Simulation summary

| Crystal | Space group | Theory | Result | experiment |
|---|---|---|---|---|
| orthorhombic YOs2SiC | Cmcm, orthorhombic | DFT (r2SCAN) | calculated density 11.17 g/cm³; E_coh per atom 7.12 eV per atom; electronic DOS g(EF) 0.41 per eV per atom | - |
| C11b HfPd2 | - | DFT (r2SCAN) | calculated density 12.87 g/cm³; energy relative to competing phases 9 meV per atom; E_coh per atom 5.67 eV per atom; electronic DOS g(EF) 0.58 per eV per atom | - |
| LuPtGa | Pnma | DFT (r2SCAN) | calculated density 13.14 g/cm³; energy relative to competing phases -72 meV per atom; E_coh per atom 5.47 eV per atom; electronic DOS g(EF) 0.44 per eV per atom | - |
| triclinic YBi2ReO8 | P-1, triclinic | DFT (r2SCAN) | calculated density 7.66 g/cm³; energy relative to competing phases 8 meV per atom; E_coh per atom 5.31 eV per atom | - |
| MoO2Cl2 | Cc | r2SCAN+D4 | calculated density 3.12 g/cm³; energy relative to competing phases -41 meV per atom | MoO2Cl2 (phase not stated): density = 3.31 g/cm³ (290 K) |
| monoclinic BaTeI | C2/m, monoclinic | rev-vdW-DF2 | calculated density 5.52 g/cm³; energy relative to competing phases 68 meV per atom | - |
| A-type La2O3 | - | DFT (r2SCAN) | calculated density 6.58 g/cm³; energy relative to competing phases -448 meV per atom; E_coh per atom 6.96 eV per atom | density = 6.51 g/cm³ (hexagonal, X-ray), cohesive energy = 6.98 eV per atom (atomization enthalpy at 298 K, from measured heats, thermochemical cycle) |
| tetragonal LaTe2 | I4/mmm, tetragonal | DFT (PBE) | calculated density 5.85 g/cm³; energy relative to competing phases 233 meV per atom; E_coh per atom 4.19 eV per atom; electronic DOS g(EF) 0.77 per eV per atom | LaTe2 (Fe2As structure, P4/nmm): density = 6.82 g/cm³ |